Simulation summary

Task: estimate the r²SCAN+rVV10 result for Sr₂Mg(BO₃)₂ (C2/m).
Answer: ρ_calc 4.29 g cm⁻³, E_hull (compound itself excluded from the hull) -35 meV atom⁻¹ and cohesive energy 6.33 eV/atom

Task: estimate the r²SCAN+rVV10 result for Ni₂PdSb₆ (P3̄1m).
Answer: cell volume per atom 21.9 A^3/atom

Q: What does r2SCAN give for the (011) surface plane of CuGaO₂ (Pna2₁) (remark: may be polar)?
A: The E_surf is 1.02 J/m^2.

Task: estimate the r2SCAN result for the (100) surface of Ag2SiSe3 (P21/c).
Answer: E_surf 0.27 J/m^2

Q: What does r²SCAN+rVV10 give for the (121) surface plane of MgNiIr (Imma)?
A: The E_surf is 2.22 J/m^2.

Task: estimate the r²SCAN+rVV10 result for the (101) surface of LaAgSb2 (P4/nmm).
Answer: E_surf 1.02 J/m^2

Task: estimate the HSE06 result for Ti2VO5 (C2/c).
Answer: magnetic moment per atom 0.00 μB per atom

Task: estimate the PBEsol result for Ag₁₆Ga₈Al₇SbTe₃₂ (I4̄).
Answer: magnetic moment per atom 0.00 μB per atom

Task: estimate the r2SCAN result for the (001) surface plane of Hf₅Se (C2/m).
Answer: work function φ 3.84 eV

Task: estimate the r²SCAN+U result for trirutile NiSb₂O₆.
Answer: ρ_calc 6.58 g cm⁻³ and E_hull (compound itself excluded from the hull) -163 meV atom⁻¹

Task: estimate the NEVPT2 result for Cd₄ZnS₅ (R3m).
Answer: Co²⁺ ⁴A_2 → ⁴T_1(F) transition energy 0.761 eV and d–d excitation energy to the ⁴T_1(P) state of Co(II) 2.30 eV

Q: What does the study of a defect in DD-RSH-CAM (with r²SCAN's lattice and size correction) give for P in an interstitial position in 3C-SiC (F4̄3m)?
A: The DD-RSH-CAM donor ionization energy is 0.50 eV and the deepest defect level from the nearest band edge (DD-RSH-CAM) is 1.02 eV.

Task: estimate the r²SCAN+rVV10, against HSE06's band edges result for an As self-interstitial in As₂Te₂S (R3̄m) (remark: relaxed again to a volume 8% larger than its try's).
Answer: donor depth below E_c 0.32 eV, acceptor level above the VBM 0.69 eV and deepest defect level measured from the nearest band edge 0.32 eV

Q: What does r²SCAN+rVV10 give for AlSiCN (P3m1)?
A: The cell volume per atom is 10.3 A^3/atom.

Task: estimate the vdW-DF3-opt2 result for Tb₃ThC₂ (R3̄m) (remark: 4f moments left out).
Answer: magnetic moment per atom 0.00 μB per atom

Task: estimate the r2SCAN result for the (100) surface plane of zircon-type TbAsO₄ (remark: 4f levels left out).
Answer: valence band maximum below the vacuum level 7.77 eV